DFT-PBEsol run on (1 0 1)-oriented Ru4RhAl5 surface in P4/mmm, 8.7 Å film finished: workfunction = 4.05 eV
hybrid DFT (HSE06) run on (0 0 1)-oriented Nb2VC2 surface in C2/m, 22.1 Å film finished: workfunction = 3.03 eV
SOGGA run on (1 0 0)-oriented Rh2Pd surface in I4/mmm, 5.4 Å film finished: workfunction = 4.78 eV
DFT (r2SCAN) run on (0 1 0)-oriented La5NiTe2 surface in Pbam, 18.8 Å film finished: workfunction = 2.77 eV
DFT (LDA) run on PtAg3, (010) thin film, about 8 Å thick ({110} on the underlying cubic axes) finished: workfunction = 4.77 eV
DFT (LDA) run on (1 1 0)-oriented In6P2As3Sb surface in P2/m, 6.9 Å film finished: workfunction = 4.67 eV
DFT (LDA) run on (1 1 0)-oriented TaPt surface in P4/mmm, 17.8 Å film finished: workfunction = 4.43 eV
r2SCAN+D4 run on (1 0 0)-oriented LaInO surface in P4/nmm, 6.1 Å film finished: workfunction = 2.81 eV
hybrid DFT (HSE06) run on Pt5NiCu6 in Immm, (001) surface, 11.4 Å film (remark: doubtful) finished: workfunction = 5.09 eV
DFT (r2SCAN) run on (1 0 0)-oriented Ir4Ni surface in I4/m, 14.9 Å film finished: workfunction = 5.03 eV
HISS run on (1 1 0)-oriented WRu2Zn surface in P4/mmm, 4.3 Å film finished: workfunction = 4.87 eV
r2SCAN+SOC run on TaNb4Mo5 in P4/mmm, (110) surface, 4.5 Å film finished: workfunction = 4.44 eV
MS-B86bl run on (0 1 0)-oriented V2Ru surface in Cmcm, 12.6 Å film finished: workfunction = 4.48 eV
hybrid DFT (HSE06) run on (11-20)-oriented FrCrSe2 surface in R-3m, 3.9 Å film (remark: doubtful) finished: workfunction = 3.58 eV
DFT (r2SCAN) run on Li2CuSn2, (001) thin film, about 10 Å thick, with In for the outermost Li finished: workfunction = 4.36 eV
hybrid DFT (HSE06) run on (1 0 0)-oriented Co3Pt surface in I4/mmm, 5.4 Å film (remark: doubtful: the cells may be in different spin or electronic states, so their differences needn't come from the stated change) finished: workfunction = 4.45 eV